{"formula": "rutile stannic oxide", "sg": "P4_2/mnm, No. 136", "case": "Zn-on-Sn substitution (Zn_Sn), charge 0, spin 1, about C2v symmetry, nucleus: Sn with 6 O at 2.01 to 2.14 Å, 2.14 Å from the atom with the most spin, mean of 2 alike", "xc": "r2SCAN on HSE06 geometries", "remark": "a lower, rearranged state exists; the isotropic part lacks core polarization", "isotropic ¹¹⁹Sn hyperfine coupling a [MHz]": 82.1, "axial ¹¹⁹Sn hyperfine coupling b (A∥ = a + 2b) [MHz]": 2.74}